Simulation summary

amorphous Si3N4, surface groups: 4.3 NH2/nm² + 4.3 NH/nm², inhibitor layer of chlorotrimethylsilane (bound by SiMe3Cl + H* → SiC3H9* + HCl), surface cell area 1.16 nm², 0.9 molecules nm⁻² by r2SCAN+rVV10 (remark: one patch of a glass that a learned potential made; the slab has a lower form; this layer may not form) -> mean surface-adsorbate Si-N bond length 1.72 Å, mean Bader (QTAIM) charge of a molecule's largest adsorbed fragment 0.79 e, change in the cell's dipole moment from the uninhibited surface (positive if its positive end points outward) -0.14 e Å
clean (100)-oriented TiN surface, inhibitor layer of trimethoxy(phenyl)silane (bound by SiPh(OMe)3 → SiC8H11O2* + CH3O*), surface cell area 1.78 nm², 0.6 molecules nm⁻² by r2SCAN+rVV10 -> mean surface-adsorbate Si-N bond length 1.70 Å, mean surface-adsorbate O-Ti bond length 2.30 Å, mean Bader (QTAIM) charge of a molecule's largest adsorbed fragment 0.66 e, change in the cell's dipole moment from the uninhibited surface (positive if its positive end points outward) 0.36 e Å